Calculations on InGa3Sb4 [Pmm2] with PET-OMat-S (machine-learned potential) yield a G_VRH of 24.19 GPa, a Young's modulus (Voigt–Reuss–Hill average) of 60.69 GPa, a Hill-averaged Poisson ratio of 0.254, an empirical Vickers hardness estimate of 3.653 GPa, a polycrystalline P-wave velocity of 3.711 km s⁻¹ and a speed of sound (shear waves, polycrystal) of 2.130 km s⁻¹.
Calculations on Cd4S3Se [I4/mmm] with DFT-PBEsol yield an electronic DOS in a window of about ±0.2 eV centered on the Fermi energy of 0.166 states/eV per atom.
Calculations on rock-salt HfC [Fm-3m] (+1% uniaxial strain along [110]) with DFT-PBEsol yield a softest optical mode frequency at q = 0 (negative if unstable) of 437.3 cm^-1, a total EPC strength λ of 0.186 and an electron mean free path at 300 K of 22.33 nm.
Calculations on TiMnSn2O8 [Immm] with HSE03 yield a largest atomic spin magnetic moment of 2.985 μB.
With DFT (r2SCAN), we obtain for Mg6SSe2Te3 [Pm] (+2.4% biaxial strain in the (100) plane, other dimensions held) (remark: without LO-TO splitting) an ω_max(Γ) of 308 cm^-1.
With PET-MAD-S 1.6 (machine-learned potential), we obtain for Ag4Hg [Immm] a G_VRH of 22.39 GPa, a Young's modulus (Voigt–Reuss–Hill average) of 61.57 GPa, a Hill-averaged Poisson ratio of 0.375, a polycrystalline P-wave velocity of 3.121 km s⁻¹, a speed of sound (shear waves, polycrystal) of 1.396 km s⁻¹ and a Debye characteristic temperature from elastic data of 178.0 K.
Calculations on rhombohedral Al4C3 with DFT (r2SCAN) yield a softest optical mode frequency at q = 0 (negative if unstable) of 179.5 cm^-1.
With DFT-PBEsol, we obtain for Ti4Ni4In2BiSb [I-4] (-1.5% biaxial strain in the (001) plane) an elastic strain energy of 6.279 meV/atom and an average in-plane normal stress (+ tensile, − compressive) of -3.990 GPa.
Calculations on NaLi2BrI2 [I4/mmm] with r²SCAN+D3(BJ) yield a volume of 26.2 A^3/atom.
Calculations on Sc3Ir2In [P4/mmm] with DFT-PBEsol yield a compression modulus of 109 GPa.
Calculations on B2NAs [Pmn2_1] with MACE-MPA-0 (machine-learned potential) (remark: doubtful: it relaxed to a cell whose proportions differ from the given one's by over 8%) yield a volume of 9.8 A^3/atom.
With PET-MAD-S 1.6 (machine-learned potential), we obtain for HfSn3S6Se2 [R-3m] a softest optical mode frequency at q = 0 (negative if unstable) of 55.01 cm^-1, an orientation-averaged phonon thermal conductivity at 300 K of 4.828 W m⁻¹ K⁻¹, a κ_L (⊥ c, 300 K) of 4.161 W m⁻¹ K⁻¹, a c-axis κ_lat at 300 K of 6.162 W m⁻¹ K⁻¹ and an isotropic average of the lattice thermal conductivity tensor at 300 K in the absence of isotopic disorder of 4.888 W m⁻¹ K⁻¹.
With DFT (r2SCAN), we obtain for MgInBr2Cl [P4/mmm] a density of 3.989 g/cm3, a ⟨d_NN⟩ of 2.767 Å, a Cl–neighbour distance averaged over the 2 closest atoms of 2.437 Å and a Br–neighbour distance averaged over the 2 closest atoms of 2.672 Å.
With MS0, we obtain for Zn4SSe2Te [Amm2] an orientationally averaged effective hole mass (harmonic average) of 0.261 m_e.
With MS-B86bl, we obtain for Ti2Au [I4/mmm] an electronic DOS in a window of about ±0.2 eV centered on the Fermi energy of 0.425 states/eV per atom and a mean Fermi velocity ⟨v_F⟩ of 4.164 10⁵ m/s.
Calculations on FrAg3S2 [P-3m1] with PET-MAD-S 1.6 (machine-learned potential) (remark: doubtful: it relaxed to a cell whose proportions differ from the given one's by over 8%) yield an enthalpy of formation of -0.50 eV atom⁻¹.